Calculated properties

PET-MAD-S 1.6 (machine-learned potential) predicts that Mg3Ir2Cu [Cmmm] (remark: without LO-TO splitting) has a highest optical phonon frequency at Γ of 360 1/cm. optB88-vdW predicts that a two-dimensional (2D) nanosheet of InRhF6 [C2/m] (layer count 3) has a mh* (harmonic average over directions) of 4.807 m_e. PBEsol predicts that a neutral Pb vacancy (next to 3 S and 3 Se) in Pb7SnS6Se2 [P-1] (relative to the pure elements, supercell of 32 atoms) has an energy of formation of 1.6 eV. PBEsol predicts that Sc2GeTe4 [P-1] (remark: doubtful: it relaxed to a cell whose proportions differ from the given one's by over 8%) has a formation energy per atom of -0.9 eV atom⁻¹. PBEsol predicts that a Bi substitutional on Te in Cd2Zn2Se3Te [C2] (1-in-4 replacement) has a computed electronic gap between occupied and empty levels of 0.000 eV. PBEsol predicts that ZrScCo4Al2 [P4/mmm] has a V/N of 13 Å3/atom. r2SCAN predicts that TaMo2W6 [Imm2] has a computed band gap of 0.0 eV. LDA gives a two-dimensional (2D) nanosheet of ZrMoS2Te2 [Cm] (1 layer thick) an electronic DOS in a window of about ±0.2 eV centered on the Fermi energy of 0.824 states/eV per atom.